Simulation summary

crystal & space group & case & theory & formation energy [eV per atom] \\
\hline
monoclinic Hf$_2$S$_3$Te & C2/m & isolated sheet, 1 layer & rVV10 & -1.36 \\